Simulation summary

[LDA (VWN)] WMoS4, 2D slab, +4% biaxial strain in its plane: calculated band gap = 1.01 eV
[GW (G0W0@PBE)] AlB2N3 (Fmm2), at 1 GPa: calculated smallest direct gap = 5.045 eV